{"compound": "the sublimation 1/3 Sn3(Me)6S3(s) → SnC2H6S(g)", "system": "molecular crystal, space group P43212, 4 formula units per primitive cell", "method": "rev-vdW-DF2", "remark": "this method missed its lab check on differences between like compounds; this functional's sublimation energies depend on the pseudopotentials", "enthalpy change on sublimation at 298 K [kJ/mol]": 199.5}
{"compound": "a-InGaZnO (In:Ga:Zn = 2:1:1)", "system": "Zn atom (bonded to 4 O; 3.31 Å from the defect) at an O vacancy (charge +2; the missing O was bonded to 1 In, 2 Ga and 1 Zn; nearest metals Ga at 2.1 Å, Ga at 2.3 Å, In at 2.7 Å, Ga at 3.0 Å and Zn at 3.0 Å)", "method": "LAK on r²SCAN geometries", "remark": "such values missed their lab check; a learned potential made the glass; includes a lasting rearrangement of the glass; the sign means little, as η is near 1", "⁶⁷Zn quadrupolar coupling constant C_Q [MHz]": -16.0}
{"compound": "gaseous W(PF3)4", "system": "name: tetrakis(trifluorophosphine)tungsten", "method": "binary-encounter-Bethe (BEB) theory on G0W0 levels//ωB97X-D3(BJ)", "remark": "not checked against measurements", "peak electron-impact total ionization cross section (TICS) [Å²]": 29.7, "electron energy at the peak of the ionisation cross section [eV]": 100}
{"compound": "cyclo[C(CH3)CH2CH2CHCH] adsorbed on Ir(100)", "method": "rev-vdW-DF2", "adsorbate net charge from Bader charge analysis [e]": -0.09, "adsorbate-induced work function change, one adsorbate per 1.19 nm² [eV]": -0.94, "maximum harmonic vibrational wavenumber of the adsorbate [cm-1]": 3006}
{"compound": "α-Al2O3(0001) hydroxylated to 15.3 bridging OH/nm²", "system": "reaction O-H* + Sn(iPr)(NMe2)3 → O-Sn(iPr)(NMe2)2* + HNMe2 (first ligand exchange), simulation box cross-sectional area: 1.37 nm2", "method": "r²SCAN+rVV10", "ΔE_ZPE for reactant adsorption before reaction [eV]": 0.00, "ZPE correction to the reaction energy from separated reactants to separated products [eV]": 0.02}
{"compound": "elementary step Ru(CO)4* ⟶ Ru(CO)3* + CO* on RuAl(100) (Al termination) precovered with 1.9 CH3CH(CH2)CH3/nm²", "system": "slab area 1.07 × 10⁻¹⁴ cm² per cell", "method": "harmonic transition-state theory on r²SCAN+rVV10//rev-vdW-DF2", "remark": "the same calculation in rev-vdW-DF2 missed its lab check on clean surfaces' barriers; may be too fast, as any rise to the separated fragments isn't counted", "log10 of the reactive sticking probability at 300 °C, assuming no blocking by the layer": 0.0}
{"compound": "reaction Co(acac)3* → Co(CH3C(O)CC(CH3)O)(acac)2* + H* on Co/Si-terminated CoSi2(110)", "system": "acac: acetylacetonate", "method": "r²SCAN+rVV10//rev-vdW-DF2", "remark": "the same calculation in rev-vdW-DF2 missed its lab check", "activation barrier relative to the adsorbed reactant [eV]": 0.66, "apparent activation energy relative to the gas-phase reactant [eV]": -1.87}
{"compound": "oxygen vacancy (V_O) in the vicinity of the HfSiO4/Si(001) interface", "system": "in amorphous HfSiO4, 5.6 Å from interface 1 (HfSiO4 on the top Si(001) surface), site bonded to 1 Hf and 1 Si", "method": "HSE06", "remark": "one site in one model; a metastable level; not converged with the cell's size; a lower structure may be missing; this method missed its lab check", "(+2/+1) charge transition level above the Si VBM [eV]": 0.02, "E_CBM(Si) − ε(+2/+1) [eV]": 1.10, "+2/+1 CTL referenced to the VBM of amorphous HfSiO4 [eV]": 2.93, "trap level (+2/+1) below E_C of a-HfSiO4 [eV]": 2.97}
{"compound": "Sn_3 on Si(111) terminated with 1 ML CH3, counted as one CH3 per top Si atom", "system": "unreacted on the surface", "method": "rev-vdW-DF2", "remark": "the same calculation in r2SCAN+rVV10 missed its lab check; may include a change of the surface itself", "total energy difference, heaped or upright configuration minus flat-lying configuration [eV]": 0.01}
{"compound": "interstitial Ir in amorphous HfAl2O5", "system": "charge q = +1, average of all cells", "method": "PBEsol on r²SCAN geometries", "remark": "not checked against measurements; a learned potential made the glass; may be too low, as a lower state was found; a lower path may be missing; an electronic state is unsure", "activation barrier for moving 10 Å from the ground-state site [eV]": 3.96}
{"compound": "amorphous In-Ga-Zn oxide (In:Ga:Zn = 4:2:3)", "system": "O atom (bonded to 1 In, 1 Ga and 2 Zn; 3.18 Å from the defect) at an O vacancy holding one H (charge -1; as H on metal; the missing O was bonded to 1 In, 1 Ga and 2 Zn; nearest metals Ga at 1.7 Å, Zn at 1.9 Å, Zn at 1.9 Å, In at 2.6 Å and Ga at 3.2 Å)", "method": "HSE06 on r²SCAN geometries", "remark": "such values missed their lab check; a learned potential made the glass; metals trap two of the electrons, and in HSE06 such forms are almost never as stable as charge +1", "¹⁷O quadrupolar coupling constant C_Q [MHz]": 3.55}
{"compound": "aqueous species Au(C3H4N2)2⁺", "system": "linear, singlet, ligand bound by 2 ring N, protonated at ring N ×2; ligand, in any protonation state: imidazole", "method": "ωB97M-V/SMD//B3LYP-D4 with no outer waters", "intrinsic atomic orbital (IAO) charge of the Au atom [e]": 0.48, "mean intrinsic atomic orbital charge per imidazole ligand [e]": 0.26, "intrinsic atomic orbital (IAO) charge of the most positive hydrogen [e]": 0.380}
{"compound": "clean Cu(111)", "system": "O atom (in NO2; bonded to N, and to Cu of the surface; one of 2 alike) of reacted HNO3 (split into NO2 (on Cu) and OH (on Cu)), adsorbed at a surface density of 1.14 × 10¹⁴ per cm²", "method": "RPBE ΔSCF on r²SCAN+rVV10 geometries", "remark": "other products may be lower", "binding energy of the O 1s photoemission line (zero at the Fermi level, calibrated using one measured line) [eV]": 531.54}
{"compound": "h-boron nitride", "space_group": "P63/mmc", "system": "N-site C, spin state with total moment 1 μB for defect charge 0 and 0 μB for defect charge -1", "method": "DD-r²SCAN", "remark": "such values missed their lab check", "Franck–Condon shift d_FC in charge state 0, from the geometry of charge state -1 [eV]": 0.45, "Huang–Rhys factor S for relaxation in charge state 0 from the geometry of charge state -1": 3.3, "accepting-mode phonon energy ħΩ for charge state 0, along the 0/-1 configuration coordinate [meV]": 125, "Franck–Condon shift d_FC in charge state -1, from the geometry of charge state 0 [eV]": 0.45, "Huang–Rhys factor S for relaxation in charge state -1 from the geometry of charge state 0": 3.2, "accepting-mode phonon energy ħΩ for charge state -1, along the 0/-1 configuration coordinate [meV]": 128}
{"compound": "LaCl3(10-10)", "system": "reaction La* + 3 Cl* + 2 C2H6(g) → La vacancy + LaCl(C2H5)2(g) + 2 HCl(g) at a top La atom (originally bonded to 8 Cl), 1.96 nm² cell", "method": "RPBE//r²SCAN+rVV10", "remark": "r2SCAN+rVV10 missed its lab check on which materials etch", "energy change of the overall reaction per etched atom [eV]": 7.51}
{"compound": "Co(CO)3(NO) adsorbed on Al/Co-terminated CoAl(110) precovered with 4.4 CO per nm²", "system": "0.91 nm² cell", "method": "rev-vdW-DF2", "adsorbate net charge from Bader charge analysis [e]": -1.57, "adsorption-induced work function shift Δφ [eV]": 0.02, "maximum harmonic vibrational wavenumber of the adsorbate [cm-1]": 2050}
{"compound": "non-crystalline In-Zn oxide of metal composition In:Zn = 1:3", "system": "Zn atom (bonded to 4 O at 1.98 to 2.05 Å) (the lower in coupling of 2 such), undefected host, quenched structure no. 7", "method": "HSE06 on r²SCAN geometries", "remark": "such values missed their lab check; a learned potential made the glass", "⁶⁷Zn quadrupolar coupling constant C_Q [MHz]": 21.9}
{"compound": "layered hexagonal GaN alloyed with Mg and W (12.5% and 4.17% of the cation sublattice, respectively), flat layers imposed", "system": "σ = 0, single SQS configuration, Ga40Mg6W2N48", "method": "r²SCAN+rVV10", "unit-cell volume per cation site [Å^3]": 22.45, "c/a axial ratio": 1.389}
{"compound": "polar orthorhombic (Pca21) Hf0.5Zr0.5O2", "system": "(101) film at -1% biaxial strain, one quasi-random Hf16Zr16O64 cell, lowest unconstrained path found for polarization reversal in 32 formula units", "method": "r²SCAN+rVV10", "remark": "not checked against measurements", "polarization switching barrier [meV per formula unit]": 52.4}
{"compound": "w-ZnS:Ca with Ca at 4.17% of cation sites", "system": "σ = 0, single SQS configuration, Zn46Ca2S48", "method": "r²SCAN+rVV10", "unit-cell volume per cation site [Å^3]": 39.50, "c/a axial ratio": 1.637, "mean wurtzite internal parameter u": 0.3748}
{"compound": "non-crystalline In-Ga oxide of metal composition In:Ga = 3:1", "system": "Ga atom (bonded to 4 O; 3.72 Å from the defect) at an O vacancy (charge 0; the missing O was bonded to 3 In and 1 Ga; nearest metals Ga at 1.6 Å, In at 2.0 Å, In at 2.3 Å, In at 2.7 Å and Ga at 3.4 Å)", "method": "HSE06 on r²SCAN geometries", "remark": "such values missed their lab check; a learned potential made the glass; it may ionize in a larger cell; the sign means little, as η is near 1", "NQCC C_Q for Ga-71 [MHz]": -9.8}
{"compound": "the reaction MoH2(EtCp)2* → MoH(EtCp)2* + H* on Mo(110) precovered with 1.7 (EtCp) per nm²", "system": "1.75 nm² cell", "method": "harmonic transition-state theory on rev-vdW-DF2", "remark": "this method missed its lab check on clean surfaces' barriers; may be too fast, as any rise to the separated fragments isn't counted", "log10 of the reactive sticking probability at 300 °C, assuming no blocking by the layer": 0.0}
{"compound": "Al(CH3)2Cl* dissociation to Al(CH3)2* + Cl* on the (110) face of Al-terminated Al3Ta carrying 8.6 CH3O per nm²", "system": "slab area 1.4 × 10⁻¹⁴ cm² per cell", "method": "r²SCAN+rVV10//rev-vdW-DF2", "remark": "the same calculation in rev-vdW-DF2 missed its lab check on clean surfaces' barriers; the layer has a lower arrangement that the search missed; the saddle has no imaginary mode on a rigid slab; the surface itself rearranges; the layer rearranges into a higher form than its reference, and a lower one may exist; it binds differently on the clean surface; the clean surface's value is doubtful", "change in transition-state energy from the clean surface, with both energies relative to the gas [eV]": 2.57}
{"compound": "hydroxylated anatase TiO2 (001) facet with 4.7 singly coordinated OH groups per nm²", "system": "intact adsorbed AlCl3, adsorbed at a surface density of 0.78 × 10¹⁴ per cm²", "method": "r²SCAN on r²SCAN+rVV10 geometries", "remark": "the real surface's full reconstruction is left out", "adsorption-induced vacuum level shift ΔE_vac (relative to the surface without adsorbate) [eV]": 0.74}
{"compound": "non-crystalline In-Ga oxide of metal composition In:Ga = 1:1", "system": "Ga atom (bonded to 4 O; 3.94 Å from the defect) at interstitial H (charge -1; as a hydroxyl; nearest metals In at 2.4 Å, Ga at 2.6 Å, In at 2.8 Å, Ga at 3.1 Å and Ga at 3.3 Å)", "method": "HSE06 on r²SCAN geometries", "remark": "such values missed their lab check; a learned potential made the glass; metals trap two of the electrons, and in HSE06 such forms are almost never as stable as charge +1", "NQCC C_Q for Ga-71 [MHz]": 19.5}
{"compound": "wet-etch step in which aqueous H2O2 breaks the Si-O bond of the SiO2 cluster model Si(OSiH3)(OH)2-OSiH3 while keeping its own O-O bond", "system": "with 3 extra explicit water molecules and 1 M etchant, via an associative route other than the lowest route identified", "method": "LC-ωPBE-D3(BJ)/SMD//B3LYP-D4", "remark": "this method missed its lab check", "Gibbs free energy of activation ΔG‡ at 25 °C for the greatest climb from the reactants or any previously reached minimum [kJ/mol]": 87.7}
{"compound": "gas-phase electron-impact dissociative ionization of SiCl3(hmds) to SiCl3⁺ + hmds, with 2 electrons outgoing", "system": "hmds: bis(trimethylsilyl)amido", "method": "r²SCAN-D4//ωB97X-D3(BJ)", "remark": "not checked against measurements", "thermodynamic threshold energy at 0 K [eV]": 12.39}
{"compound": "wurtzite aluminium nitride", "system": "Al-site Ga complexed with Al-site Zn, charge 0, spin 1/2, about Cs symmetry, nucleus: Ga with 4 N at 1.94 to 1.95 Å, part of the defect, 4.9 Å from the atom with the most spin", "method": "r²SCAN on HSE06 geometries", "⁶⁹Ga nuclear quadrupole coupling eQV_zz/h [MHz]": 4.36, "N↑ − N↓ in the atom's Voronoi cell [electrons]": 0.004}
{"compound": "acetic acid adsorbed on amorphous Si3N4 with 4.3 F and 4.3 NH per nm²", "system": "coverage 0.86 per nm², intact", "method": "HSE06-D3//r²SCAN+rVV10", "remark": "not checked against measurements; one small patch, and a learned potential made the glass; the surface is metastable, as it has a lower form; at best metastable, as a reacted form is lower in r2SCAN+rVV10", "adsorption energy, negative when adsorption is favourable [eV]": -0.79}
{"compound": "α-cristobalite SiO2(101) at a coverage of 4.9 NH2 nm⁻²", "system": "band of the Si-N stretch of NH2 bonded to Hf and Si (2 modes per cell) at the reacting site after the step N-H* + HfCl4 → N-HfCl3* + HCl, computational cell 1.6 nm² in area", "method": "rev-vdW-DF2", "remark": "such values missed their lab check in r2SCAN+rVV10; one of several forms of this termination; the product may have lower forms", "harmonic band position averaged over modes with intensities as weights [cm-1]": 805}
{"compound": "single Cu adatom at a densely packed step edge of Au(100)", "method": "RPBE", "remark": "the same calculation in r2SCAN+rVV10 missed its lab check on metal adatoms", "adatom adsorption energy at the lower step edge, referenced to the isolated atom (negative if bound) [eV]": -2.706}
{"compound": "Sc-doped orthorhombic Pbcn Hf0.75Zr0.25O2 with 6.25% of cation sites doped and charge-compensating O vacancies on 1.56% of O sites", "system": "σ = 0, single SQS configuration, Hf23Zr7Sc2O63", "method": "r²SCAN+rVV10", "remark": "not checked against measurements", "relative energy (polar Pca2_1 phase = 0) [meV per formula unit]": 90.3}